Simulation summary

| Compound | Space group | Method | V/N [Å^3/atom] |
|---|---|---|---|
| BaSeS | #198 | DFT (r2SCAN) | 35.3 |